First-principles data

At the optB88-vdW level, ScGaN2 (R-3m) shows an enthalpy of formation of -1.32 eV atom⁻¹.